Simulation summary

Task: estimate the DFT-r2SCAN result for H_i in a-In-Ga-Zn-O (In:Ga:Zn = 1:1:2) (162-atom sample no. 5) (remark: a learned potential made the glass; not checked against measurements; the RPA puts such levels lower in energy; the trap may ionise in a larger cell).
Answer: (+1/-1) charge transition level below the conduction band minimum, between the most stable site of each charge state -0.90 eV

Q: What does DFT-r2SCAN give for the Cl-for-O substitution in amorphous In-Zn oxide with 2 In to every 1 Zn (at an O site originally bonded to In at 2.07 Å, In at 2.15 Å, In at 2.23 Å, In at 2.52 Å) (remark: a learned potential made the glass; not checked against measurements; one site in one model; in a larger cell the conduction band may take its electrons; the ion has left its site, so it's more like an interstitial near a neutral vacancy; includes a lasting rearrangement of the glass)?
A: The (-/+) thermodynamic transition level below the conduction band edge is -1.12 eV.

Task: estimate the DFT-r2SCAN result for H_i in a-In-Ga-Zn-O (In:Ga:Zn = 5:1:6) (mean over samples) (remark: a learned potential made the glass; not checked against measurements; the RPA puts such levels lower in energy; some of its traps are shallow in r2SCAN, and may ionise in a larger cell).
Answer: (+1/-1) charge transition level below the conduction band minimum, between the most stable site of each charge state -0.83 eV

Task: estimate the DFT-r2SCAN result for interstitial O in amorphous InGaZnO4 of low density (4.75 g/cm³) (at a site where it rests at charge 0 as a peroxide ion, with O bonded to Ga at 1.94 Å, Zn at 2.21 Å, and O bonded to Ga at 2.05 Å, In at 2.21 Å) (remark: a learned potential made the glass; not checked against measurements, and a related check on crystals missed; a single hole may be bound too weakly; one site in one model; includes a lasting rearrangement of the glass).
Answer: (-/0) thermodynamic transition level below the conduction band edge 1.07 eV, (2-/-) thermodynamic transition level below the conduction band edge 1.11 eV, (-/0) thermodynamic transition level above the valence band edge 0.52 eV and (2-/-) thermodynamic transition level above the valence band edge 0.47 eV

Q: What does HSE06 (relaxed in HSE06) give for H_i in a-In-Ga-Zn-O (In:Ga:Zn = 1:3:2) (168-atom sample no. 3) (remark: a learned potential made the glass; not checked against measurements; the RPA puts such levels lower in energy)?
A: The (+1/-1) transition level below the conduction band minimum (most stable site for each charge state, hydride only for charge -1) is -0.82 eV and the (+1/-1) charge transition level below the conduction band minimum, between the most stable site of each charge state is -0.52 eV.

Q: What does DFT-HSE06 give for Cl on O's site in amorphous In-Zn oxide (In:Zn = 1:2) (at an O site originally bonded to Zn at 1.92 Å, Zn at 1.99 Å, Zn at 2.08 Å, In at 2.10 Å) (remark: a learned potential made the glass; not checked against measurements; one site in one model; the ion has left its site, so it's more like an interstitial near a neutral vacancy; in a larger cell the conduction band may take its electrons)?
A: The (-/+) thermodynamic transition level below the conduction band edge is -1.52 eV.

Q: What does DD-PBE0 give for the N-for-O substitution in amorphous In-Ga oxide with 1 In to every 1 Ga (at an O site originally bonded to Ga at 1.82 Å, In at 2.03 Å, Ga at 2.11 Å) (remark: a learned potential made the glass; not checked against measurements, and a related check on crystals missed; a single hole may be bound too weakly; one site in one model; includes a lasting rearrangement of the glass)?
A: The (0/+) thermodynamic transition level below the conduction band edge is 0.95 eV, the (-/0) thermodynamic transition level below the conduction band edge is 1.37 eV, the (0/+) thermodynamic transition level above the valence band edge is 2.76 eV and the (-/0) thermodynamic transition level above the valence band edge is 2.34 eV.

Q: What does HISS give for O_i in a-In-Ga-Zn-O (In:Ga:Zn = 1:4:1) (at a site where it rests at charge 0 as a peroxide ion, with O bonded to Zn at 1.96 Å, Ga at 2.08 Å, and O bonded to Ga at 1.88 Å, Zn at 2.08 Å) (remark: a learned potential made the glass; not checked against measurements, and a related check on crystals missed; a single hole may be bound too weakly; one site in one model)?
A: The (-/0) thermodynamic transition level below the conduction band edge is 0.75 eV, the (2-/-) thermodynamic transition level below the conduction band edge is 1.68 eV, the (-/0) thermodynamic transition level above the valence band edge is 3.24 eV and the (2-/-) thermodynamic transition level above the valence band edge is 2.31 eV.